Simulation summary

According to GGA-PBE, rhombohedral barium titanium oxide (-2.4% biaxial strain in the (0001) plane) has a strain component in the direction normal to (0001) of 0.768 %.

According to GGA-PBE, RuIrSi4 [R-3m] (+1% biaxial strain in the (0001) plane) has a strain component in the direction normal to (0001) of -1.701 %.

At the GGA-PBE level, Cd2Te3Zn [P3m1, no. 156] (-3.6% biaxial strain in the (0001) plane) shows a strain component in the direction normal to (0001) of 2.605 %.

According to r²SCAN, MgZn3O4 [P3m1] (-0.8% biaxial strain in the (0001) plane) has a strain component in the direction normal to (0001) of 0.818 %.

At the GGA-PBEsol level, CdHg3Mg2O6 [R3, no. 146] (-1% biaxial strain in the (0001) plane) shows a strain component in the direction normal to (0001) of 0.972 %.

At the DFT-LDA level, F4LaRb [R-3m, no. 166] (-0.8% biaxial strain in the (0001) plane) shows a strain component in the direction normal to (0001) of 0.730 %.

At the PBE+D3(BJ) level, Pt2Se4Te2V [P-3m1, no. 164] (+1% biaxial strain in the (0001) plane) shows a strain component in the direction normal to (0001) of -1.256 %.

At the GGA-PBE level, GeMg2O6Ti [R3, no. 146] (-0.5% biaxial strain in the (0001) plane) shows a strain component in the direction normal to (0001) of 0.312 %.

At the GGA-PBE level, MgS2SeZn2 [P3m1, no. 156] (+3% biaxial strain in the (0001) plane) shows a strain component in the direction normal to (0001) of -1.881 %.

At the GGA-PBEsol level, Bi2RuFeO6 [R3] (+2% biaxial strain in the (0001) plane) shows a strain component in the direction normal to (0001) of -3.318 %.

At the r²SCAN level, Hf2P [P-62m, no. 189] (-3% biaxial strain in the (0001) plane) shows a strain component in the direction normal to (0001) of 2.574 %.

According to GGA-PBEsol, WC-type tungsten mononitride (+0.8% biaxial strain in the (0001) plane) has a strain component in the direction normal to (0001) of -0.651 %.

At the PBE+D3(BJ) level, Mo2NbReS8 [P-6m2, no. 187] (-1% biaxial strain in the (0001) plane) shows a strain component in the direction normal to (0001) of 0.331 %.

According to GGA-PBE, VNbCSi [R3m] (-1.5% biaxial strain in the (0001) plane) has a strain component in the direction normal to (0001) of 1.529 %.

At the GGA-PBEsol level, ordered In0.25Ga0.25Al0.5P [P3m1, no. 156] (+3% biaxial strain in the (0001) plane) shows a strain component in the direction normal to (0001) of -1.402 %.

According to GGA-PBE, BiNb2S4Sb [P-3m1, no. 164] (-1% biaxial strain in the (0001) plane) has a strain component in the direction normal to (0001) of 0.324 %.